Computed values

r²SCAN+rVV10 predicts that Ba2InZrS5 (Cmc21) has an E_f of -1.83 eV/atom. r²SCAN+U predicts that Bi6NpO12 (R-3) has an E_f of -1.73 eV/atom. r²SCAN+U gives K2WF6 (C2/m) an E_f of -2.97 eV/atom. r2SCAN gives Co2Ni5Pt (Pbam) an E_f of -0.03 eV/atom. r2SCAN predicts that ordered Mg0.8Zn0.2Pt3 (P4/mmm) has an E_f of -0.57 eV/atom. r2SCAN predicts that Cu12Ga3Si (P4/mmm) has an E_f of -0.08 eV/atom. r2SCAN predicts that SrNiRhSn2 (P4/nmm) has an E_f of -0.56 eV/atom. r2SCAN predicts that ScZrCu (C2/m) has an E_f of -0.12 eV/atom. r²SCAN+rVV10 predicts that RbI2 (I4/mmm) has an E_f of -1.14 eV/atom. r2SCAN gives Mn4Ni15Si (P4/mmm) an E_f of -0.25 eV/atom. r2SCAN predicts that Sc5Pt4Al (P4/mmm) has an E_f of -1.14 eV/atom. r2SCAN gives Ba2Pd2In (Cmmm) an E_f of -0.60 eV/atom. r2SCAN gives phosgenite-type lead bromocarbonate an E_f of -1.35 eV/atom. r2SCAN predicts that V5Mo4Ru (P4/mmm) has an E_f of -0.20 eV/atom. r2SCAN predicts that FePd2 (Immm) has an E_f of -0.16 eV/atom. r2SCAN predicts that RaLaMgRuO6 (I-4) has an E_f of -2.58 eV/atom.